Simulation summary

DFT-r2SCAN predicts that the 11 O atoms (those within 4 Å of the defect) at an O vacancy (charge 0; the missing O was bonded to 3 In; nearest metals In at 1.9 Å, In at 2.0 Å, In at 3.0 Å, Zn at 3.3 Å and In at 3.6 Å) in low-density amorphous structure of InGaZnO4 at 4.75 grams per cubic centimetre (remark: not checked against measurements; a learned potential made the glass) has an average initial-state O 1s BE shift vs. the same atoms in the defect-free cell of -0.11 eV.